Computed values

Formula, Symmetry, Theory, ⟨V_Bader⟩(Sc) [Å3], ⟨V_Bader⟩(Zr) [Å3], ⟨V_Bader⟩(Al) [Å3]
Al11 Sc9 Zr4, "Cmmm, No. 65", r2SCAN, 13.2, 19.5, 25.2